{"compound": "ZrTi3Ni4Ge4", "space_group": "P-43m", "method": "MACE-MPA-0+D3(BJ) (machine-learned potential)", "volume [Å³ per atom]": 15}
{"compound": "PtLaMg(100) surface", "space_group": "No. 129", "system": "4.2 Å thick", "method": "PBEsol", "work function [eV]": 2.5}
{"compound": "MoRuGe", "system": "(11-20) film, about 8 Å thick (on the ordered crystal's own axes), with Co for the outermost Ru", "method": "HSEsol", "work function [eV]": 4.6}
{"compound": "PtNi5Co2Fe8", "space_group": "No. 42", "system": "near pair", "method": "MACE-MPA-0 (machine-learned potential)", "interaction energy of the pair (negative for attraction) [eV]": 0.040}
{"compound": "Bi2S3O12", "space_group": "C2/c", "system": "Br substituting for O (site 1 of 6), 1 in 24", "method": "r2SCAN", "net spin moment of the cell [μB]": 1, "largest spin moment on one atom [μB]": 0.336}
{"compound": "RhHfAs", "space_group": "No. 189", "method": "MS1", "theoretical band gap [eV]": 0.0}
{"compound": "AuAgCa2As2", "space_group": "No. 187", "method": "HSE06", "density of states within about 0.2 eV of the Fermi level [states/eV per atom]": 0.016}
{"compound": "CuO", "space_group": "No. 131", "system": "Si atom occupying an O lattice site (Si_O), 1-in-16 replacement", "method": "PBEsol", "substitution energy [eV]": 2.6}
{"compound": "AuYO2", "space_group": "No. 166", "system": "neutral vacant Au site (Va_Au), 28-atom supercell, elemental reference states", "method": "HSE06", "remark": "doubtful: it includes the strain energy of another functional's geometry", "defect formation energy [eV]": 1.8}
{"compound": "TaWN", "space_group": "P4/nmm", "method": "r2SCAN+SOC", "energy of formation [eV per atom]": -0.8}
{"compound": "Zn5Hg3SSe7", "space_group": "No. 6", "system": "neutral interstitial Li atom (Li_i), 32-atom supercell, elemental reference states", "method": "rev-vdW-DF2", "remark": "doubtful: it includes the strain energy of another functional's geometry", "defect formation energy [eV]": -0.4}
{"compound": "Al2ZnAu8(001) surface", "space_group": "No. 2", "system": "13.2 Å thick", "method": "r2SCAN+SOC", "density of states within about 0.2 eV of the Fermi level [states/eV per atom]": 0.289}